r²SCAN+rVV10 predicts that Li6 Pd1 Pt2 (#191) has a V/N of 13.3 Å3/atom. r²SCAN+rVV10 gives Br6 Cs1 Rb1 Sn2 (#38) a V/N of 37.4 Å3/atom.